Calculated properties

| compound | case | method | remark | result |
|---|---|---|---|---|
| CNH adsorbed on the Ru (10-15) facet | - | rev-vdW-DF2 | - | net Bader charge on the adsorbate -0.75 e; work function change on adsorption (one adsorbate per 1.35 nm²) -0.22 eV; highest harmonic wavenumber of the adsorbate 3330 cm-1 |
| OH-terminated amorphous Al2O3 (7.2 OH nm⁻²) | reaction [C4H10N]* + MoO2Cl2 → Cl* + [C4H10N]MoO2Cl* at a full inhibitor layer of butylamine (bound by BuNH2 + OH* → C4H10N* + H2O; 3.6 per nm²), less one molecule per cell,, surface cell area 1.11 nm², p = 10 Pa | transition-state theory on r2SCAN+rVV10 | not checked against measurements; an unconfirmed saddle; one patch of a glass that a learned potential made; other bonds change too; the slab has a lower form; with estimated vibrations | log10 of the prefactor of the reaction from the adsorbed state in s⁻¹ (400 °C) 13.2; log10 of the rate constant of the reaction from the adsorbed state in s⁻¹ (400 °C) 2.5 |
| the aqueous equilibrium C6H6N3⁺ ⇌ C6H5N3 + H⁺ | ligand, in any protonation state: benzotriazole | PBE0-D3(BJ)/SMD//B3LYP-D4 with 12 explicit outer waters | the method's mean absolute error on like measurements is 1.6 log units | pKa at 25 °C -0.1 |
| splitting of CHCC* into co-products CH* and C2* on the (321) face of molybdenum | - | harmonic transition-state theory on optB88-vdW//rev-vdW-DF2 | the same calculation in rev-vdW-DF2 missed its lab check on barriers | log10 of the forward rate constant in s⁻¹ (200 °C) 4.0; log10 of the forward rate constant in s⁻¹ (300 °C) 5.5; log10 of the forward rate constant in s⁻¹ (400 °C) 6.6; log10 of the backward rate constant in s⁻¹ (300 °C, per site at unit coverages) 3.1 |
| Ni grown pseudomorphically on W(110) | - | r2SCAN+rVV10 | this method missed its lab check on wetting | energy per atom to add monolayer 1 from the unstrained bulk metal (negative if it wets) -0.32 eV; energy per atom to add monolayer 2 from the unstrained bulk metal 0.42 eV; energy per atom to add monolayer 3 from the unstrained bulk metal 0.41 eV; change in surface energy from the first monolayer, against the bulk metal -0.72 J/m²; binding energy per atom of the first monolayer against free atoms (positive if bound) 5.17 eV; energy per atom to bury the first monolayer under the substrate's top layer 0.97 eV |
| iPr-amd* + CH3CH2OH* → HiPr-amd* + CH3CH2O* on the Cu(111) surface | HiPr-amd: N,N'-diisopropylacetamidine, iPr-amd: N,N'-diisopropylacetamidinate | r2SCAN+rVV10//rev-vdW-DF2 | not checked against measurements | reaction energy (each species adsorbed separately) -0.31 eV |
| an extra Al atom in hydrogenated amorphous silicon carbide (SiC:H) with 42% H | charge +3, Fermi level at mid-gap, mean over cells' lowest sites | r2SCAN+rVV10 on r2SCAN geometries | not checked against measurements; the glass is a bond-switching model | solution energy (against bulk Al) 5.37 eV; solution energy (against a free Al atom) 1.63 eV |
| gas-phase reaction SbH → Sb + H | - | a collision-limit estimate on ωB97M-V//PBE0-D3(BJ) | not checked against measurements | log10 of an upper bound on the high-pressure rate constant in s⁻¹ (200 °C) -12.3; log10 of an upper bound on the high-pressure rate constant in s⁻¹ (300 °C) -7.5; log10 of an upper bound on the high-pressure rate constant in s⁻¹ (400 °C) -4.2 |
| rutile cell of 16 TiO2 formula units with substitution of 1 Ca for Ti and 2 F for O | lowest-energy arrangement identified, zero stress, space group P1, ideal rutile cell setting with a ≤ b | r2SCAN+rVV10 | this method missed its lab check; the rutile cell can't hold a distortion that may lower it; the cell is polar, so this may be a frozen ferroelectric's response; undoped rutile TiO2 comes out much too soft | soft-mode frequency along a 47 cm-1; soft-mode frequency along b 47 cm-1; soft-mode frequency along c 66 cm-1; soft-mode share of the ionic permittivity along a 0.46; soft-mode share of the ionic permittivity along b 0.50; soft-mode share of the ionic permittivity along c 0.18 |
| zincblende Al0.75Sc0.25N with 2.08% of the cations replaced by Mg and 2.08% of the anions by O | zero external stress, random alloy modelled by one Al35Sc12MgN47O SQS | r2SCAN | the same calculation in HSE06 missed its lab check | calculated band gap (counting any defect levels) 3.3 eV |
| a-Zr4Al3 | generated by melt quenching | PBEsol | a learned potential made the glass | typical distance from Al to the nearest Al 2.64 Å; typical distance from Al to the nearest Zr 2.80 Å; typical distance from Zr to the nearest Zr 2.98 Å |
| (100) surface of Si0.5Ge0.5 in the 2×1 reconstruction with one H at each end of every dimer | etch step (*Ge)2Si(OH)2 + H2O(g) + H2O(g) → (*Ge)Si(OH)3 + *GeH + H2O(g) (H2O breaking the Si-Ge back bond, with a second H2O as the proton's relay; once the site has reacted with 1 H2O), Si center, neighbors before reaction O (1.64 Å), O (1.65 Å), Ge (2.38 Å) and Ge (2.39 Å), scission of the 2.38 Å bond, 1.22 nm² cell | HSE06-D3(BJ)//r2SCAN+rVV10 | r2SCAN+rVV10 missed its lab check on barriers; a higher saddle may lie on the way; one random arrangement of the alloy; the saddle covers only part of the step | activation barrier (from the adsorbed state) 1.36 eV; transition-state energy (relative to the separated reactants) 0.32 eV; reverse barrier (from the adsorbed products) 1.20 eV |
| product complex of the gas-phase abstraction TiCpCl3 + H → TiCpCl2 + HCl | calculated as a doublet | ωB97X-D3(BJ) | - | Ti-Cl distance (bond that the reaction breaks) 2.59 Å; Ti-Cl Mayer bond order (bond that the reaction breaks) 0.44; H-Cl distance (bond that the reaction forms) 1.33 Å; H-Cl Mayer bond order (bond that the reaction forms) 0.81 |
| gaseous Cu(OH)⁺ | doublet, cation of: hydroxocopper | ωB97X-D3(BJ) | - | harmonic wavenumber (mode 1 of 3 in ascending order) 449 cm-1; harmonic wavenumber (mode 2 of 3 in ascending order) 583 cm-1; harmonic wavenumber (mode 3 of 3 in ascending order) 3702 cm-1 |
| fluorite NiSi2(111) slab with 8.0 F atoms per nm² placed at random on its Si-terminated surface and then annealed | averaged over 2 configurations, as-cleaved spacing of 0.78 Å between the top layer and the next (Ni) layer, 151 Å² surface cell | r2SCAN | - | mean Ni-F bond length between added atoms and the substrate 2.20 Å; mean Si-F bond length between added atoms and the substrate 1.60 Å |
| one Y atom on free-standing monolayer h-BN with a single N vacancy | where it lands from above | r2SCAN+rVV10 | this method missed its lab check | height above the sheet's mid-plane 2.15 Å |
| OH-terminated amorphous HfO2 (6.7 OH nm⁻²) | reaction O-H* + Hf(NMe2)4 → O-Hf(NMe2)3* + HNMe2 (Hf(NMe2)4 = tetrakis(dimethylamido)hafnium) at a full inhibitor layer of trimethoxy(phenyl)silane (bound by SiPh(OMe)3 + H* → SiC8H11O2* + CH4O; 2.5 per nm²), surface cell area 1.19 nm², p = 10 Pa | transition-state theory on ωB97M-V//r2SCAN+rVV10 | not checked against measurements; from a constrained structure, not a true saddle; one patch of a glass that a learned potential made; with estimated vibrations | log10 of the rate constant of the reaction from the adsorbed state in s⁻¹ (250 °C) -31.8 |
| bare Co(0001) | ordered monolayer of the carboxylic acid C7H6O2 (R-COOH → RCOO* + ½ H2, R = phenyl) | rev-vdW-DF2 | not checked against measurements; a small difference, which magnifies errors | reaction energy per added molecule (on going from 3.17 to 3.81 per nm², negative if favourable) -1.8 eV; reaction energy per added molecule (on going from 3.81 to 4.76 per nm², negative if favourable) -1.8 eV |
| diamond cubic elemental silicon | substitutional Y atom (Y_{Si}), charge 0, spin 1/2, about C1 symmetry, nucleus: Si with 3 Si at 2.30 to 2.34 Å and 1 Y at 2.70 Å, 5.12 Å from the atom with the most spin | r2SCAN on HSE06 geometries | sensitive to the k-mesh; the isotropic part lacks core polarization | isotropic ²⁹Si hyperfine coupling a -24.9 MHz; axial ²⁹Si hyperfine coupling b (A∥ = a + 2b) -11.2 MHz |
| clean NiAl(110) | N atom (bonded to 2 C and Si) of intact adsorbed SiH2(NMe2)2, coverage = 1.08/nm2 | r2SCAN+rVV10 | - | bond length N-C 1.45 Å; bond length N-Si 1.72 Å; height above the adsorbate-free surface's top heavy atom 3.0 Å |
| gas-phase reaction ZrCl3 → ZrCl2 + Cl | - | a collision-limit estimate on ωB97M-V//PBE0-D3(BJ) with Lindemann falloff | not checked against measurements; a ground state's spin is unsure | log10 of an upper bound on the rate constant in s⁻¹ (300 °C, in 100 Pa of N2) -32.4 |
| CsCl-type RuAl Σ3 (112)[1-10] symmetric tilt boundary with Al replacing Ru | 2.29 at/nm² of solute | LAK + Landauer transport | the same calculation in r2SCAN missed its lab check on pure metals' clean boundaries; the solute changed the boundary's structure; may not be converged | specific resistance added to the clean boundary's 0.508 fΩ m²; specific resistance 1.20 fΩ m²; mean electron reflection probability 62.2 %; Landauer conductance per area 0.5161 ×10¹⁵ S/m² |
| a-InZnO (In:Zn = 1:5) | Zn atom (bonded to 4 O; 3.14 Å from the defect) at interstitial H (charge -1; as H on metal; nearest metals Zn at 1.6 Å, Zn at 1.7 Å, Zn at 2.4 Å, Zn at 2.6 Å and Zn at 3.1 Å) | LAK on r2SCAN geometries | such values missed their lab check; a learned potential made the glass; usually not the lowest form at this charge | quadrupole coupling C_Q of ⁶⁷Zn 12.5 MHz |
| amorphous oxide with a metal composition of In:Ga:Zn = 1:3:6 | O atom (neighbours Zn at 2.03 Å (which has 4 O), Zn at 2.03 Å (4 O), In at 2.15 Å (5 O), In at 2.15 Å (4 O); 3.0 Å from the defect) at an O vacancy (charge +1; the missing O was bonded to 3 In and 1 Zn; nearest metals In at 2.3 Å, Zn at 2.5 Å, In at 2.5 Å, In at 2.6 Å and In at 3.0 Å) | LAK on r2SCAN geometries | a learned potential made the glass; it may ionize in a larger cell; this form is never the stable one in HSE06 | net s spin on the atom (in its PAW sphere) 0.015 electrons; net p spin on the atom (in its PAW sphere) 0.064 electrons |